DFT results

* Mg2ZrO4 [C2/m]: HSE06 hybrid DFT electron effective mass 0.71 m_e
* MgSnCoF6 [P312]: DFT (PBEsol) lowest optical phonon at the zone centre (negative if imaginary) 92.81 cm⁻¹
* CdZnS2 [Pmn21], (110) surface, 6.8 Å film: HSE06 hybrid DFT electron affinity 3.6 eV
* SrCoSi [P4/nmm], V(Co) (q = 0) center, cell size N_atoms = 24: HSE06 hybrid DFT density of states within about 0.4 eV of the Fermi level 0.445 states/eV per atom
* Nb2Zr2B3 [C2/m]: HSE06 hybrid DFT bulk modulus 171 GPa
* Pd6Al5 [Immm], (001) surface, 19.3 Å film: DFT (PBEsol) work function 4.8 eV
* Cs2Cu2SSe [Amm2], neutral Cu-on-S antisite, 36-atom cell, from the pure elements: MS-B86bl (remark: doubtful: it includes the strain energy of another functional's geometry) formation energy 4.6 eV
* (100) Cs2TlSb surface [Imm2], film thickness 9.2 Å: r2SCAN+D3(BJ)-ATM+SOC ionization potential 1.9 eV
* MnFe7 [Cmmm]: DFT-LDA density of states within about 0.2 eV of the Fermi level 0.958 states/eV per atom, spin polarisation near the Fermi level 44.63 %, largest spin moment on one atom 2.263 μB
* Zr4PtGa [I422]: PET-OMat-S (machine-learned potential) formation energy -0.6 eV/atom
* Co7Ni [Fm-3m]: RPA@PBEsol (remark: doubtful: it includes the strain energy of another functional's geometry) energy of mixing from Ni and Co in the Fm-3m structure -6.665 meV/atom
* TiPt4S3Se7 [P3m1], P substituting for S (site 1 of 3), 1 in 9: rVV10 substitution energy 0.5 eV
* (001) alpha-cristobalite silicon(IV) oxide surface [P41212], film thickness 8.8 Å: DFT-LDA (remark: doubtful: it includes the strain energy of another functional's geometry) surface energy 2.2 J/m2 [expt.: SiO2 (phase not stated): mean surface energy = 0.287 J/m²]
* Hf2Co4Ga3 [C2/m]: r2SCAN meta-GGA density of states within about 0.2 eV of the Fermi level 0.398 states/eV per atom, spin polarisation near the Fermi level 19.05 %, largest spin moment on one atom 1.162 μB
* Y2ScGaN4 [C2/m]: r2SCAN meta-GGA lattice constant a 10.75 Å, lattice constant b 3.268 Å, lattice constant c 5.794 Å
* ZrTa2Ir9 [P4/mmm], V(Ir) (q = 0) center (site 4 of 4), relative to the pure elements, supercell of 24 atoms: PET-OMat-S (machine-learned potential) formation energy 2.7 eV
* (100) BaCa2Au2 surface [I4/mmm], film thickness 9.6 Å: MS-PBEl calculated band gap 0.0 eV
* KIrS2 [R-3m], (11-20) surface, 9.3 Å film: r2SCAN+D3(BJ) calculated band gap 0.5 eV
* PdNi5 [P-3m1]: DFT (PBEsol) bulk modulus 221 GPa
* Zr3NO [R-3], neutral N vacancy, 30-atom cell, from the pure elements: DFT-LDA (remark: doubtful: it includes the strain energy of another functional's geometry) formation energy 4.4 eV
* Ta4W3 [Fmmm]: r2SCAN meta-GGA volume 17 Å³/atom
* (100) VPt4 surface [I4/m], film thickness 9.2 Å: r2SCAN+SOC work function 5.1 eV
* HfTiGe2O8 [Imm2], V(O) (q = 0) center (site 1 of 4), cell size N_atoms = 24: r2SCAN meta-GGA calculated widest gap near the Fermi level 0.482 eV, calculated gap between filled and empty levels 0.482 eV
* Zr2VN2 [C2/m]: MACE-MPA-0 (machine-learned potential) volume 13 Å³/atom